First-principles data

intermetallic Ti3Fe2Pd (P4/mmm, #123), biaxially strained by +3% in the (001) plane / WC / electronic DOS in a window of about ±0.2 eV centered on the Fermi energy 0.908 states/eV per atom
thulium manganese germanide TmMn2Ge2 (I4/mmm, #139), biaxially strained by +3% in the (110) plane / DFT-PBEsol (remark: doubtful) / electronic DOS in a window of about ±0.2 eV centered on the Fermi energy 2.244 states/eV per atom
ordered Hf2TiSi0.5Ge1.5 (Amm2, #38), +2.4% [100] uniaxial strain / DFT (LDA) / electronic DOS in a window of about ±0.2 eV centered on the Fermi energy 0.947 states/eV per atom
intermetallic IrAgNi2Al4 (R-3m, #166) / DFT-HSE06 / electronic DOS in a window of about ±0.2 eV centered on the Fermi energy 0.241 states/eV per atom
Nb5Sb (Cmmm) / DFT-PBEsol / electronic DOS in a window of about ±0.2 eV centered on the Fermi energy 0.853 states/eV per atom
intermetallic Cu2RhAl3 (P4/mmm, #123), using the Ru2RhAl3 cell parameters / DFT-r2SCAN / electronic DOS in a window of about ±0.2 eV centered on the Fermi energy 0.312 states/eV per atom
intermetallic Sc3Au2Zn2In2 (Cm, #8) / DFT-r2SCAN / electronic DOS in a window of about ±0.2 eV centered on the Fermi energy 0.510 states/eV per atom / G_VRH 45.65 GPa / Hill-averaged Young's modulus 117.8 GPa / Voigt-Reuss-Hill Poisson ratio ν_VRH 0.290 / polycrystalline longitudinal sound velocity 4.268 km/s / transverse acoustic velocity v_T in polycrystalline form 2.321 km/s
intermetallic BaSrPt2Ga3 (Cm, #8) / SOGGA / electronic DOS in a window of about ±0.2 eV centered on the Fermi energy 0.469 states/eV per atom